DFT results

According to DFT-r2SCAN, cubic gallium silver sulfide Ga₅AgS₈ (F4̄3m, #216) has a computed smallest direct gap of 0.666 eV.
According to DD-r2SCANH, tetragonal Cd₂SiS₄ (I4̄2m, #121) has a computed smallest direct gap of 4.376 eV.
At the AM05 level, tetragonal potassium sodium niobium oxide K₂NaNbO₈ (I4̄2m, #121) shows a computed smallest direct gap of 2.799 eV.
According to DFT-HSE06, InVO4 (I41/a) has a computed smallest direct gap of 3.378 eV.
At the PBE0-1/3 level, cubic aluminum orthovanadate (F4̄3m, #216) shows a computed smallest direct gap of 6.925 eV.
At the HISS+SOC level, SrLa2O4 (C2/m) shows a computed smallest direct gap of 4.402 eV.
According to DFT-HSE06, orthorhombic potassium aluminum phosphide K₃AlP₂ (Ibam, #72) has a computed smallest direct gap of 1.578 eV and a hole mass (harmonic mean over directions) of 1.087 m_e.
At the PBEsol+SOC level, cubic sodium silver titanium sulfide NaAg₃TiS₄ (P4̄3m, #215) shows a computed smallest direct gap of 1.808 eV.
According to DFT (LDA), zinc aluminate spinel (Fd3̄m, #227) (-1.5% biaxial strain in the (001) plane) has a computed smallest direct gap of 4.126 eV.
At the ωB97X level, tetragonal ordered Cs₀.₅K₀.₅MgAs (P4mm, #99) (on the lattice of CsKMg2P2) shows a computed smallest direct gap of 6.065 eV.
According to DFT-HSE06, Cs2AgBiCl6 double perovskite (Fm-3m) (-0.8% biaxial strain in the (001) plane) has a computed smallest direct gap of 3.837 eV.
According to MN12-SX, monoclinic In₄Al₂AsPSb₄ (C2, #5) (at 2 GPa) has a computed smallest direct gap of 0.545 eV.
At the HISS level, triclinic Au₂HgGeTeSSe₂ (P1, #1) (remark: doubtful: it relaxed to a cell whose proportions differ from the given one's by over 8%) shows a computed smallest direct gap of 1.942 eV and a hole mass (harmonic mean over directions) of 0.679 m_e.
According to r2SCAN+D4, tetragonal lithium silver gallium telluride LiAgGa₂Te₄ (I4̄, #82) (+1.2% uniaxial strain along [110]) has a computed smallest direct gap of 1.526 eV.
At the AM05 level, monoclinic strontium aluminum tantalate (C2/m, #12) shows a computed smallest direct gap of 3.610 eV.
According to ωB97X, hexagonal rubidium cadmium trichloride (P6₃/mmc, #194) (+1.5% biaxial strain in the (10-10) plane, other dimensions held) has a computed smallest direct gap of 9.613 eV.